Formula	Symmetry	Case	Method	Remark	Result
amorphous In-Ga-Zn oxide (In:Ga:Zn = 2:1:3)	-	O atom (bonded to 3 In and 1 Zn at 1.98 to 2.36 Å), defect-free, quenched sample 4	DFT-r2SCAN	such values missed their lab check; a learned potential made the glass	C_Q (e²qQ/h) of ¹⁷O -1.84 MHz; quadrupolar asymmetry 0.75
zirconium disilicide (ZrSi₂)	Cmcm, No. 63	migration of the He interstitial, in the fastest direction, along [001], under 1 bar of He, as if the solution stayed dilute and no compound formed	PBEsol + harmonic transition-state theory on rescaled r2SCAN geometries and vibrations	not checked against measurements; reaching this path from the most stable site may cost more	log₁₀ of the permeability Φ (atoms m⁻¹ s⁻¹) at 100 °C -42.5; log₁₀ of the permeability Φ (atoms m⁻¹ s⁻¹) at 400 °C -16.6; log₁₀ of the permeability Φ (atoms m⁻¹ s⁻¹) at 800 °C -4.5
reaction Ir(MeCp)* → Ir(cyclo[C(CH2)CHCHCHCH])* + H* on Ir(100)	-	-	r2SCAN+rVV10//rev-vdW-DF2	the same calculation in rev-vdW-DF2 missed its lab check; the barrier may be too low, as DFT didn't follow the whole path	activation energy (Ea) relative to the adsorbed reactant state 0.55 eV
α-quartz SiO₂(0001), 9.7 geminal silanols/nm², after OH → Cl exchange of 6.3 per nm²	-	one impact of a neutral 50 eV Ar atom, incident along the normal, aimed at a point 0.1 Å from the highest Si atom, on a line that passes 1.97 Å from Cl 2.7 Å above the top and 1.32 Å from H 1.7 Å above the top, slab at 0 K	r2SCAN molecular dynamics	one trajectory, not a mean	maximum depth d_max of Ar below the topmost host atom (negative above it) 0.03 angstrom; minimum projectile–Cl separation during the impact 1.65 angstrom; minimum projectile–H separation during the impact 1.87 angstrom; minimum projectile–O separation during the impact 1.89 angstrom; minimum projectile–Si separation during the impact 1.53 angstrom
surface step MoBr₄* + Si* ⟶ MoBr₃* + SiBr* on Mo₅Si₃(110) terminated by Si	-	-	rev-vdW-DF2	this method missed its lab check; only an estimate, as no saddle converged; the top lies below the separated reactants or products	activation barrier from reactants adsorbed at infinite separation -0.20 eV
zinc blende gallium arsenide	-	Be–Si defect pair (Be(Ga)–Si(Ga)), in its lowest form at each charge	DD-r2SCAN	-	V_rel (q = 0) -15.4 Å3; min. slope of formation energy vs. (001) biaxial tensile strain across orientational variants of the defect, charge 0 82 meV/%; (dE_f/dε_∥)_max over orientations, (001) biaxial strain, tension positive, q = 0 83 meV/%; formation energy change per unit tensile strain under [110] uniaxial stress, defect charge 0 41 meV/%
α-gallium nitride	-	substitutional Ru on the Ga site (Ru(Ga)), charge +2, spin 1/2, about Cs symmetry, nucleus: N with 1 Ru at 1.93 Å and 3 Ga at 2.02 to 2.03 Å, 1.93 Å from the atom with the most spin	DFT-HSE06	-	spin-up minus spin-down p occupation in the atom's PAW sphere 0.036 electrons
a-In-Ga-O (cation ratio In:Ga = 1:5)	-	Ga atom (with a share of the trapped electrons; neighbours O at 1.85, 1.86 and 1.90 Å; nearest metal In at 2.60 Å; 3.16 Å from the defect) at interstitial H (charge -1; as a hydroxyl; nearest metals Ga at 2.6 Å, In at 2.7 Å, Ga at 2.8 Å, Ga at 2.9 Å and Ga at 3.2 Å)	HSE06 ΔSCF on r2SCAN geometries	not checked against measurements; a learned potential made the glass; metals trap two of the electrons, and in HSE06 such forms are almost never as stable as charge +1; includes a lasting rearrangement of the glass; without the cell's charged background, about 0.2 eV higher per unit of positive charge	Ga 2p binding energy relative to the average for gallium in the defect-free film -0.90 eV
bare α-Al2O3(1-102)	-	surface Al atom (bonded to 5 O, and to F of the adsorbate; level with the adsorbate-free surface's top heavy atom) beside reacted HF (split into F (on Al) and H (on O)), coverage 0.82 per nm²	PBEsol ΔSCF on r2SCAN+rVV10 geometries	its lab check passed, but had no case like this; other products may be lower	Al 2p3/2 binding energy shift relative to the substrate peak 0.05 eV
Ge(001)-2x1:H	-	neutral Te atom on Ge's site, 1.28 nm² cell	r2SCAN+rVV10	this method missed its lab check; includes a rearrangement of the surface	ΔE_seg (L9 → L3, sub-dimer-row site), <0 favourable -0.88 eV
amorphous In-Ga-Zn-O (In:Ga:Zn = 1:4:1)	-	Ga atom (neighbours O at 1.89, 1.93, 1.98, 1.99 and 2.00 Å; nearest metal Ga at 2.86 Å; 2.42 Å from the defect) at interstitial H (charge +1; as a hydroxyl; nearest metals Ga at 2.4 Å, In at 2.8 Å, Ga at 2.8 Å, Ga at 3.0 Å and In at 3.1 Å)	DFT-r2SCAN	such values missed their lab check; a learned potential made the glass	⁷¹Ga quadrupole coupling constant (C_Q) 12.2 MHz; quadrupolar asymmetry 0.64
interstitial Cl in amorphous In2O3	-	at a site where it rests at charge -1 as a chloride ion, with Cl bonded to In at 2.62 Å, In at 2.68 Å, In at 2.88 Å, Fermi level at the conduction band minimum, against ½Cl2	HISS	a learned potential made the glass; not checked against measurements; one site in one model; a lower form exists; includes a lasting rearrangement of the glass	E_form, charge state -1 -0.52 eV
bare tetragonal SrTiO3(001), TiO2-ended	-	ordered monolayer of the thiol C18H38S (R-SH → RS* + H*, R = octadecyl, H* on a surface anion), 4.95 molecules per nm², 3 per cell	optB88-vdW on rev-vdW-DF2 geometries	this kind of calculation missed its lab check; such changes were mostly too negative; protons moved, so the layer isn't quite the equation's product	work function shift ΔΦ on coating (vacuum-level step, excluding band bending) -0.28 eV
amorphous In-Ga-Zn-O (In:Ga:Zn = 10:1:1)	-	O atom (bonded to 3 In; 3.08 Å from the defect) at interstitial H (charge +1; as a hydroxyl; nearest metals In at 2.5 Å, In at 2.6 Å, In at 2.6 Å, In at 2.7 Å and In at 3.2 Å)	LAK on r2SCAN geometries	such values missed their lab check; a learned potential made the glass	C_Q (e²qQ/h) of ¹⁷O 4.23 MHz
amorphous InGaZnO4 of low density (5.53 g/cm³)	-	O atom (neighbours Ga at 1.83 Å (which has 5 O), In at 2.12 Å (6 O), In at 2.13 Å (5 O)), defect-free, quenched sample 6, 1 eV broadening, energy scale calibrated to ZnO's measured peak	r2SCAN with a full core hole	such values missed their lab check; a learned potential made the glass	onset energy of the oxygen K-edge NEXAFS spectrum at the 0.25 Mb level 531.99 eV; intensity-weighted mean energy of the O K-edge absorption (528–548 eV) 538.52 eV; O K-edge XAS peak position (1st of 2 peaks) 534.7 eV; O K-edge absorption peak energy (2nd of 2 peaks) 538.3 eV
diamond-cubic Ge	Fd-3m	B on Ge's site next to Si on Ge's site, at the measured lattice, charge -1, C3v symmetry, local vibrational mode: the 3rd highest of 4, 2-fold degenerate	DFT-PBEsol	-	vibrational wavenumber in the harmonic approximation using a cell with 64 sites and a single k point 339 1/cm